Calculated properties

Q: What does PBE0-D3(BJ) give for the gas-phase reaction BMe2F → BMe2 + F?
A: The B-F distance to the leaving ligand in the reactant is 1.338 Å, the total Wiberg-Mayer bond order to the leaving ligand is 1.00, the relaxed force constant of the bond that breaks is 609 N/m, the Bader charge on the leaving ligand in the reactant is -0.84 e and the electronic dissociation energy to unrelaxed fragments is 703 kJ/mol.